DFT results

Q: What does vdW-DF-cx give for Ba2Ga4Te3Se5 in #6?
A: The energy of mixing from BaGa2Te4 and BaGa2Se4 in the Cccm structure is 11.02 meV/atom.